Simulation summary

Ge5 S1 Y8 (I-4, tetragonal), neutral vacancy on the yttrium sublattice (3-fold site), 28 atoms/cell
functional: HSEsol
DOS within ~0.4 eV of EF: 0.398 states/eV per atom

Sc2Ti2Sn2O (I4/mmm)
functional: HSE06
DOS within ~0.4 eV of EF: 0.680 states/eV per atom

Cu3In (Immm)
functional: PBEsol
DOS within ~0.4 eV of EF: 0.271 states/eV per atom

Nb4AlC3 MAX phase
functional: r2SCAN
DOS within ~0.4 eV of EF: 0.312 states/eV per atom

La2CuNiRu2Ge4 (C222)
functional: BEEF-vdW
DOS within ~0.4 eV of EF: 0.763 states/eV per atom
ΔE_mix vs. I-4m2 LaNiRuGe2 and I-4m2 LaCuRuGe2: 0.864 meV/atom

Ca1 Ga1 Ge1 Rh3 (P-6m2, hexagonal)
functional: r2SCAN+rVV10
DOS within ~0.4 eV of EF: 0.459 states/eV per atom

Nb1 Pt2 (Immm, orthorhombic), indium on the platinum site, 1/18 substitution
functional: optPBE-vdW
DOS within ~0.4 eV of EF: 0.549 states/eV per atom

Ag1 Au1 Cu4 Sn2 (Amm2, orthorhombic), magnesium on the silver site, 1/4 substitution
functional: HSE06
DOS within ~0.4 eV of EF: 0.205 states/eV per atom

Rh1 Ta3 Zr5 (Imm2, orthorhombic)
functional: PBEsol
DOS within ~0.4 eV of EF: 1.252 states/eV per atom
ΔE_mix vs. I4/mmm Zr8Rh and I4/mmm Ta8Rh: 96.00 meV/atom

S1 Sc2 (P6_3mc, hexagonal), neutral nitrogen interstitial defect, 24 atoms/cell
functional: HISS
DOS within ~0.4 eV of EF: 0.566 states/eV per atom

As1 Ge2 La6 Te3 (P-1, triclinic), neutral vacancy on the lanthanum sublattice (next to 1 As, 2 Ge and 3 Te), 36 atoms/cell
functional: HSE12s
DOS within ~0.4 eV of EF: 0.217 states/eV per atom

hafnium triselenide (P2_1/m, monoclinic), magnesium on the hafnium site, 1/8 substitution
functional: HSE06
DOS within ~0.4 eV of EF: 0.251 states/eV per atom